Computed values

Rh grown on Rh(211) by thermal MeCpRh(CHD)/O₃/H₂ ALD, doses: 10 Pa for 2 s then 100 Pa for 10 s then 100 Pa for 10 s, with 5 s purges, chd: 1,3-cyclohexadiene
functional: a mean-field microkinetic model on optB88-vdW//rev-vdW-DF2 (worse than guessing on published processes)
remark: this model missed its lab check; every site acts as a step edge in the model; the precursor already loosens a ligand as it lands; the model has no sink for the precursor's carbon, so any that stays limits growth; unlimited, CVD-like growth from an endless supply of gas, with solid C favoured; not yet steady
net Rh growth per cycle (100 °C): 1300 atoms/nm²